formula & symmetry & system & method & remark & result \\
\hline
thermal ALD of Ru on Ru(10-15) from Ru(EtCp)(dmpd), then H2O & - & doses: 10 Pa for 2 s then 100 Pa for 10 s, with 5 s purges, dmpd: 2,4-dimethylpentadienyl & a mean-field microkinetic model on r2SCAN+rVV10//rev-vdW-DF2 (worse than guessing on published processes) & this model missed its lab check; every site acts as a step edge in the model; the precursor already loosens a ligand as it lands; the model has no sink for the precursor's carbon, so any that stays limits growth; self-limited growth & net GPC (Ru, 300 °C) 1.5 atoms/nm²; net GPC (Ru, 400 °C) 1.7 atoms/nm² \\
bare r-TiO$_2$(110) (rutile phase) & - & surface Ti atom (bonded to 5 O, and to C of the adsorbate; 0.9 Å below the adsorbate-free surface's top heavy atom) beside the adsorbed product of the step InMe3 → InMe2* + Me*, θ = 0.87 nm⁻² & r2SCAN on r2SCAN+rVV10 geometries & the product may have lower forms; less sure, as electrons probably drifted into a level that the hole pulls down & final-state Bader charge of Ti, including the core-hole charge 1.98 e \\
gaseous VCl3(OtBu) & - & name: (tert-butoxo)trichlorovanadium & ωB97X-D3(BJ) & - & stockholder (Hirshfeld) charge on V 0.40 e; least positive chlorine partial atomic charge (Hirshfeld) -0.16 e; most positive chlorine Hirshfeld atomic charge -0.12 e; Hirshfeld charge on the tert-butoxide ligand 0.04 e; V Hirshfeld spin population 0.92; minimum Hirshfeld spin population on any Cl atom 0.00 \\
hydroxylated monoclinic HfO$_2$(-111) surface (2.3 terminal OH/nm², 2.3 bridging OH/nm²) & - & surface Hf atom (bonded to 6 O; 2.1 Å below the adsorbate-free surface's top heavy atom) beside reacted Ta(NtBu)(NEt2)3 (turned into C16H40N4Ta (with H from the slab, on O)), θ = 0.57 nm⁻² & PBEsol ΔSCF on r2SCAN+rVV10 geometries & its lab check passed, but had no case like this; its calibration, in a metal, may not carry over; other products may be lower; less sure, as electrons probably drifted into a level that the hole pulls down; less sure for a transition metal in a compound & Hf 4f7/2 BE (vs. E$_{vac}$ of the adsorbate-free surface, one-point calibration to experiment) 21.06 eV \\
elemental silicon & - & complex formed by substitutional gold and substitutional selenium, charge 0, spin 1/2, about Cs symmetry, nucleus: Si with 3 Si at 2.32 to 2.36 Å and 1 Au at 2.37 Å, 2.37 Å from the atom with the most spin, mean of 2 alike & PBEsol on HSE06 geometries & not a gapped ground state in this method; sensitive to the k-mesh & net spin within the atom's Voronoi cell 0.129 electrons \\
SrF$_2$ bulk phase & Fm-3m & etch reaction SrF2(s) + 2 Hdmae(g) → Sr(dmae)2(g) + 2 HF(g) (dmae = 2-dimethylaminoethoxide) & RPBE//r2SCAN+rVV10 & only r2SCAN+rVV10 has a lab check's verdict & overall reaction energy per removed atom 4.43 eV \\
gaseous ZnCl(dmp) & - & name: chloro(3-dimethylaminopropyl)zinc & G0W0@ωB97X-D3(BJ)//ωB97X-D3(BJ) & not checked against measurements & binding energy of the occupied level numbered 14 from the HOMO, degenerate sets counted once 16.3 eV; binding energy of the occupied level numbered 15 from the HOMO, degenerate sets counted once 16.4 eV; binding energy of the occupied level numbered 16 from the HOMO, degenerate sets counted once 17.1 eV; binding energy of the occupied level numbered 17 from the HOMO, degenerate sets counted once 19.2 eV; binding energy of the occupied level numbered 18 from the HOMO, degenerate sets counted once 20.6 eV; binding energy of the occupied level numbered 19 from the HOMO, degenerate sets counted once 22.4 eV \\
amorphous In-Ga mixed oxide with a molar In-to-Ga ratio of 1:2 & - & O atom (neighbours Ga at 1.83 Å (which has 4 O), Ga at 1.89 Å (4 O), Ga at 1.99 Å (5 O); 2.67 Å from the defect) at interstitial H (charge -1; as H on metal; nearest metals In at 1.8 Å, Ga at 1.9 Å, Ga at 2.6 Å, In at 2.7 Å and Ga at 3.2 Å) & r2SCAN ΔSCF & not checked against measurements; a learned potential made the glass; usually not the lowest form at this charge; without the cell's charged background, about 0.2 eV higher per unit of positive charge & O 1s BE shift vs. mean O BE of the defect-free film 0.44 eV \\